First-principles data

r2SCAN+rVV10 predicts that the reaction O-Si(nPr)Cl2* + H → O-SiCl2* + C3H8 (ligand's removal by a hydrogen atom; following O-H* + Si(nPr)Cl3 → O-Si(nPr)Cl2* + HCl; the grafted Si is bonded to one O of the surface) on α-cristobalite SiO2(101) with 4.9 single silanols per nm² (1.63 nm² cell) has a d(H–C) at the TS (bond formed) of 1.46 Å, a TS bond length of the Si–C bond that is cleaved of 2.08 Å and a lower bound on the imaginary frequency of the transition state of 1216 cm^-1.
r2SCAN+rVV10 predicts that the reaction O-H* + Mo(MeCp)(CO)2(NO) → O-Mo(CO)2(NO)* + MeCpH (Mo(MeCp)(CO)2(NO) = dicarbonyl(methylcyclopentadienyl)(nitrosyl)molybdenum) on amorphous Al2O3 with 7.2 OH per nm² (1.11 nm² cell) (remark: crowded by its periodic images; one patch of a glass that a learned potential made; the slab has a lower form) has a d_TS(H–C) of the bond formed in the reaction of 1.27 Å, a d_TS(Mo–O) of the bond formed in the reaction of 2.03 Å, a d_TS(O–H) of the bond cleaved in the reaction of 1.38 Å and a lower bound on the imaginary frequency of the transition state of 749 cm^-1.
r2SCAN+rVV10 gives the reaction N-H* + Ru(EtCp)2 → N-Ru(EtCp)* + EtCpH (Ru(EtCp)2 = bis(ethylcyclopentadienyl)ruthenium) on amorphous Si₃N₄ with surface densities of 4.3 NH₂ and 4.3 NH per nm² (A = 1.16 nm² per cell) (remark: one patch of a glass that a learned potential made; the slab has a lower form) a d_TS(H–C) of the bond formed in the reaction of 1.29 Å, a d_TS(Ru–N) of the bond formed in the reaction of 2.11 Å, a d_TS(N–H) of the bond cleaved in the reaction of 1.43 Å, a Ru-C interatomic distance at the TS geometry (min. of 5 bonds broken in the reaction) of 2.17 Å, a longest of the 5 scissile Ru–C bond lengths in the TS geometry of 3.17 Å and a lower bound on the imaginary frequency of the transition state of 1000 cm^-1.
r2SCAN+rVV10 predicts that the reaction O-H* + ZnEt2 → O-ZnEt* + C2H6 (first ligand exchange) on hydroxylated m-HfO₂(001) with 7.6 bridging OH groups per nm² (A = 1.06 nm² per surface cell) has a d(H–C) at the TS (bond formed) of 1.45 Å, a d(Zn–O) at the TS (bond formed) of 3.03 Å, a TS bond length of the O–H bond that is cleaved of 1.23 Å, a TS bond length of the Zn–C bond that is cleaved of 2.12 Å and a lower bound on the imaginary frequency of the transition state of 1109 cm^-1.